With r2SCAN+rVV10 and r2SCAN, we obtain for AgAlSiSe4 (space group I-4) a band center of the strongest IR absorption of 347 cm-1, an infrared intensity I_IR of the strongest IR-active phonon of 760 km/mol, a summed IR intensity ΣI_IR of 2054 km/mol and a highest LO frequency of the IR-active modes of 447 cm-1.

Calculations on calcium pyrotantalate (space group Cmc21, orthorhombic) with r²SCAN yield a band center of the strongest IR absorption of 211 cm-1, an infrared intensity I_IR of the strongest IR-active phonon of 2202 km/mol, a summed IR intensity ΣI_IR of 14628 km/mol and a highest LO frequency of the IR-active modes of 883 cm-1.

Calculations on IrCuCa3O6 (space group C2/c, monoclinic) with r2SCAN and HSE06 yield a band center of the strongest IR absorption of 521 cm-1, an infrared intensity I_IR of the strongest IR-active phonon of 1200 km/mol, a summed IR intensity ΣI_IR of 7455 km/mol and a highest LO frequency of the IR-active modes of 672 cm-1.

Calculations on tantalum oxide trifluoride (space group Cmcm, orthorhombic) with r2SCAN+rVV10 and r2SCAN yield a band center of the strongest IR absorption of 679 cm-1, an infrared intensity I_IR of the strongest IR-active phonon of 1515 km/mol, a summed IR intensity ΣI_IR of 4430 km/mol and a highest LO frequency of the IR-active modes of 1060 cm-1.

Calculations on double perovskite IrZnLa2O6 with PBEsol+U yield a band center of the strongest IR absorption of 559 cm-1, an infrared intensity I_IR of the strongest IR-active phonon of 1073 km/mol, a summed IR intensity ΣI_IR of 8685 km/mol and a highest LO frequency of the IR-active modes of 633 cm-1.

With r²SCAN, we obtain for Ti4La2O11 (space group C2/c, monoclinic) a band center of the strongest IR absorption of 335 cm-1, an infrared intensity I_IR of the strongest IR-active phonon of 2168 km/mol, a summed IR intensity ΣI_IR of 23279 km/mol and a highest LO frequency of the IR-active modes of 830 cm-1.

With r2SCAN+rVV10 and r2SCAN, we obtain for HgAsP (space group R3m, rhombohedral) a band center of the strongest IR absorption of 339 cm-1, an infrared intensity I_IR of the strongest IR-active phonon of 24.8 km/mol, a summed IR intensity ΣI_IR of 25.8 km/mol and a highest LO frequency of the IR-active modes of 427 cm-1.

With r²SCAN, we obtain for magnesium iodate (space group P21, monoclinic) a band center of the strongest IR absorption of 745 cm-1, an infrared intensity I_IR of the strongest IR-active phonon of 1177 km/mol, a summed IR intensity ΣI_IR of 4973 km/mol and a highest LO frequency of the IR-active modes of 864 cm-1.

With r²SCAN, we obtain for RhSmSr3O6 (space group R-3c, rhombohedral) a band center of the strongest IR absorption of 472 cm-1, an infrared intensity I_IR of the strongest IR-active phonon of 1797 km/mol, a summed IR intensity ΣI_IR of 6611 km/mol and a highest LO frequency of the IR-active modes of 585 cm-1.

With r2SCAN+rVV10 and r2SCAN, we obtain for BaAg2SnTe3S (space group P1) a band center of the strongest IR absorption of 325 cm-1, an infrared intensity I_IR of the strongest IR-active phonon of 383 km/mol, a summed IR intensity ΣI_IR of 1287 km/mol and a highest LO frequency of the IR-active modes of 339 cm-1.

With r²SCAN, we obtain for K2GeI6O18 (space group R-3, rhombohedral) a band center of the strongest IR absorption of 666 cm-1, an infrared intensity I_IR of the strongest IR-active phonon of 5128 km/mol, a summed IR intensity ΣI_IR of 18569 km/mol and a highest LO frequency of the IR-active modes of 833 cm-1.

With r2SCAN+U and HSE06, we obtain for Fe2O5Te (space group P21/c, monoclinic) a band center of the strongest IR absorption of 479 cm-1, an infrared intensity I_IR of the strongest IR-active phonon of 1165 km/mol, a summed IR intensity ΣI_IR of 8132 km/mol and a highest LO frequency of the IR-active modes of 789 cm-1.

With r2SCAN+U and HSE06, we obtain for Mn5Ba6O15 (space group R32, rhombohedral) a band center of the strongest IR absorption of 579 cm-1, an infrared intensity I_IR of the strongest IR-active phonon of 5616 km/mol, a summed IR intensity ΣI_IR of 20117 km/mol and a highest LO frequency of the IR-active modes of 692 cm-1.

Calculations on molybdenum(III) fluoride (space group R-3c, rhombohedral) with r2SCAN+U and HSE06 yield a band center of the strongest IR absorption of 478 cm-1, an infrared intensity I_IR of the strongest IR-active phonon of 809 km/mol, a summed IR intensity ΣI_IR of 1429 km/mol and a highest LO frequency of the IR-active modes of 633 cm-1.

Calculations on WZn2CaN4 (space group Pmn21, orthorhombic) with r²SCAN yield a band center of the strongest IR absorption of 743 cm-1, an infrared intensity I_IR of the strongest IR-active phonon of 2034 km/mol, a summed IR intensity ΣI_IR of 8372 km/mol and a highest LO frequency of the IR-active modes of 914 cm-1.

Calculations on Bi6MnSe10 (space group R-3m) with r2SCAN+rVV10 and PBEsol+U yield a band center of the strongest IR absorption of 84 cm-1, an infrared intensity I_IR of the strongest IR-active phonon of 4148 km/mol, a summed IR intensity ΣI_IR of 7581 km/mol and a highest LO frequency of the IR-active modes of 186 cm-1.

Calculations on V3AlO9 (space group C2/c, monoclinic) with r²SCAN yield a band center of the strongest IR absorption of 868 cm-1, an infrared intensity I_IR of the strongest IR-active phonon of 2796 km/mol, a summed IR intensity ΣI_IR of 17330 km/mol and a highest LO frequency of the IR-active modes of 1067 cm-1.

Calculations on AlY3Se6 (space group Cmc21, orthorhombic) with r2SCAN+rVV10 and r2SCAN yield a band center of the strongest IR absorption of 379 cm-1, an infrared intensity I_IR of the strongest IR-active phonon of 396 km/mol, a summed IR intensity ΣI_IR of 3260 km/mol and a highest LO frequency of the IR-active modes of 397 cm-1.

With PBEsol+U, we obtain for MnEu2Si2O7 (space group P-421m, tetragonal) a band center of the strongest IR absorption of 881 cm-1, an infrared intensity I_IR of the strongest IR-active phonon of 1456 km/mol, a summed IR intensity ΣI_IR of 6970 km/mol and a highest LO frequency of the IR-active modes of 1036 cm-1.

Calculations on AlFeGd3S7 (space group P63, hexagonal) with r2SCAN and HSE06 yield a band center of the strongest IR absorption of 199 cm-1, an infrared intensity I_IR of the strongest IR-active phonon of 1258 km/mol, a summed IR intensity ΣI_IR of 5847 km/mol and a highest LO frequency of the IR-active modes of 497 cm-1.

With r²SCAN, we obtain for VGaCa2O6 (space group P21/c, monoclinic) a band center of the strongest IR absorption of 181 cm-1, an infrared intensity I_IR of the strongest IR-active phonon of 2697 km/mol, a summed IR intensity ΣI_IR of 15460 km/mol and a highest LO frequency of the IR-active modes of 758 cm-1.

With r2SCAN+rVV10 and r2SCAN, we obtain for Ba2Ca2Bi2S (space group I4/mmm) a band center of the strongest IR absorption of 378 cm-1, an infrared intensity I_IR of the strongest IR-active phonon of 778 km/mol, a summed IR intensity ΣI_IR of 2324 km/mol and a highest LO frequency of the IR-active modes of 389 cm-1.

Calculations on PdBaNaH3 (space group P63/mmc, hexagonal) with r²SCAN yield a band center of the strongest IR absorption of 279 cm-1, an infrared intensity I_IR of the strongest IR-active phonon of 1678 km/mol, a summed IR intensity ΣI_IR of 3974 km/mol and a highest LO frequency of the IR-active modes of 1424 cm-1.

With r²SCAN, we obtain for Pd3Na2O4 (space group Immm, orthorhombic) a band center of the strongest IR absorption of 541 cm-1, an infrared intensity I_IR of the strongest IR-active phonon of 1403 km/mol, a summed IR intensity ΣI_IR of 3144 km/mol and a highest LO frequency of the IR-active modes of 607 cm-1.

With r2SCAN+rVV10 and r2SCAN, we obtain for PbTl4I6 (space group Pbam, orthorhombic) a band center of the strongest IR absorption of 52 cm-1, an infrared intensity I_IR of the strongest IR-active phonon of 187 km/mol, a summed IR intensity ΣI_IR of 1047 km/mol and a highest LO frequency of the IR-active modes of 113 cm-1.

Calculations on Cs2NiP2S6 (space group P21/c) with r2SCAN+rVV10 and HSE06 yield a band center of the strongest IR absorption of 612 cm-1, an infrared intensity I_IR of the strongest IR-active phonon of 1196 km/mol, a summed IR intensity ΣI_IR of 2650 km/mol and a highest LO frequency of the IR-active modes of 653 cm-1.

With r2SCAN+rVV10 and r2SCAN, we obtain for β-gallium monotelluride a band center of the strongest IR absorption of 181 cm-1, an infrared intensity I_IR of the strongest IR-active phonon of 185 km/mol, a summed IR intensity ΣI_IR of 197 km/mol and a highest LO frequency of the IR-active modes of 203 cm-1.

With r2SCAN+U and HSE06, we obtain for Ba3CoSb2O9 (space group P63/mmc) a band center of the strongest IR absorption of 656 cm-1, an infrared intensity I_IR of the strongest IR-active phonon of 2230 km/mol, a summed IR intensity ΣI_IR of 9758 km/mol and a highest LO frequency of the IR-active modes of 736 cm-1.

With r²SCAN, we obtain for Ga3AgAs2Se2 (space group P-4m2, tetragonal) a band center of the strongest IR absorption of 263 cm-1, an infrared intensity I_IR of the strongest IR-active phonon of 502 km/mol, a summed IR intensity ΣI_IR of 1353 km/mol and a highest LO frequency of the IR-active modes of 285 cm-1.

Calculations on GaAlB2O6 (space group R-3, rhombohedral) with r²SCAN yield a band center of the strongest IR absorption of 1255 cm-1, an infrared intensity I_IR of the strongest IR-active phonon of 4702 km/mol, a summed IR intensity ΣI_IR of 8804 km/mol and a highest LO frequency of the IR-active modes of 1437 cm-1.

Calculations on YBiO4 (space group P21/c) with r²SCAN yield a band center of the strongest IR absorption of 401 cm-1, an infrared intensity I_IR of the strongest IR-active phonon of 693 km/mol, a summed IR intensity ΣI_IR of 4951 km/mol and a highest LO frequency of the IR-active modes of 678 cm-1.

With r2SCAN+rVV10 and r2SCAN, we obtain for Ag2BaSiSe2S2 (space group C2, monoclinic) a band center of the strongest IR absorption of 518 cm-1, an infrared intensity I_IR of the strongest IR-active phonon of 576 km/mol, a summed IR intensity ΣI_IR of 2162 km/mol and a highest LO frequency of the IR-active modes of 541 cm-1.